1. Lu2 O6 Pt1 Zn1 in C2/m: PBEsol directional harmonic mean hole mass ⟨1/m_h*⟩⁻¹ 1.557 m_0
2. C10H10O4Se2 in P-1, cell parameters taken from C10H10O4S2: rVV10 (remark: doubtful: the cell isn't fully relaxed) directional harmonic mean hole mass ⟨1/m_h*⟩⁻¹ 1.184 m_0
3. Al3 In3 S4 Se2 in P1: PBEsol (remark: doubtful: the gap is so narrow that the bands may be inverted) directional harmonic mean hole mass ⟨1/m_h*⟩⁻¹ 0.376 m_0
4. Au1 Cu1 Sb2 Sr4 in P4/mmm: mBJ (remark: doubtful: the gap is so narrow that the bands may be inverted) directional harmonic mean hole mass ⟨1/m_h*⟩⁻¹ 0.099 m_0